DFT results

| formula | space group | method | remark | formation energy referenced to the I4/mmm phases of Ta3Pd2 and V3Pd2 [meV per atom] |
|---|---|---|---|---|
| Pd4TaV5 | Cmmm | rev-vdW-DF2 | doubtful: it includes the strain energy of another functional's geometry | 51.66 |